First-principles data

Cs4Pa3O10 (I4/mmm), at 600 K by r2SCAN -> frequency ω at which the normalized cumulative κ_L reaches 50% 62 cm-1, frequency ω at which the normalized cumulative κ_L reaches 90% 297 cm-1
La₂O₂Se (lanthanum oxyselenide) (P6₃/mmc, #194), temp. 300 K by r2SCAN -> frequency ω at which the normalized cumulative κ_L reaches 50% 70 cm-1, frequency ω at which the normalized cumulative κ_L reaches 90% 121 cm-1
Y₂Pd₂O₅ (P4₂/m, #84), temp. 300 K by r2SCAN -> frequency ω at which the normalized cumulative κ_L reaches 50% 60 cm-1, frequency ω at which the normalized cumulative κ_L reaches 90% 162 cm-1
Sr₂Zn₂Sb₂O (P6₃/mmc, #194), temp. 300 K by r2SCAN -> frequency ω at which the normalized cumulative κ_L reaches 50% 57 cm-1, frequency ω at which the normalized cumulative κ_L reaches 90% 114 cm-1
Hg2P3Cl (C2/c), at 300 K by r2SCAN -> frequency ω at which the normalized cumulative κ_L reaches 50% 39 cm-1, frequency ω at which the normalized cumulative κ_L reaches 90% 186 cm-1
Mg₂SiO₄ (dimagnesium silicate) (P3̄m1, #164), temp. 600 K by r2SCAN -> frequency ω at which the normalized cumulative κ_L reaches 50% 135 cm-1, frequency ω at which the normalized cumulative κ_L reaches 90% 428 cm-1
ZnNiF6 (R-3), at 600 K by r2SCAN+U -> frequency ω at which the normalized cumulative κ_L reaches 50% 63 cm-1, frequency ω at which the normalized cumulative κ_L reaches 90% 137 cm-1
MgTaNbO₆ (P2₁2₁2, #18), temp. 600 K by r2SCAN -> frequency ω at which the normalized cumulative κ_L reaches 50% 59 cm-1, frequency ω at which the normalized cumulative κ_L reaches 90% 222 cm-1
Cd₂P₃Cl (C2/c, #15), temp. 300 K by r2SCAN -> frequency ω at which the normalized cumulative κ_L reaches 50% 35 cm-1, frequency ω at which the normalized cumulative κ_L reaches 90% 161 cm-1
ordered Mg₀.₅Hg₀.₅O (R3̄m, #166), temp. 600 K by r2SCAN -> frequency ω at which the normalized cumulative κ_L reaches 50% 88 cm-1, frequency ω at which the normalized cumulative κ_L reaches 90% 253 cm-1
Sr₂Ca₂Bi₂O (I4/mmm, #139), temp. 300 K by r2SCAN+rVV10 -> frequency ω at which the normalized cumulative κ_L reaches 50% 43 cm-1, frequency ω at which the normalized cumulative κ_L reaches 90% 184 cm-1
Sr₂HfS₄ (Pbam, #55), temp. 300 K by r2SCAN+rVV10 -> frequency ω at which the normalized cumulative κ_L reaches 50% 51 cm-1, frequency ω at which the normalized cumulative κ_L reaches 90% 143 cm-1